Computed values

With r²SCAN+U, we obtain for Ba3NiO4 (R-3) a formation energy per atom of -2.4 eV atom⁻¹.

Calculations on potassium hexafluoromolybdate(III) (Fm-3m) with r²SCAN+U (remark: the magnetic order is undecided) yield a magnetic moment of 0.3 μB/atom.